Simulation summary

Calculations on RuOF₃ adsorbed on the Ru(0001) surface with optB88-vdW//rev-vdW-DF2 (remark: the same calculation in rev-vdW-DF2 missed its lab check) yield an energy of adsorption (negative = exothermic) of -4.59 eV and a ΔEf [Ru(s), HF(g), H₂O(g), H₂(g) reference] of -0.30 eV.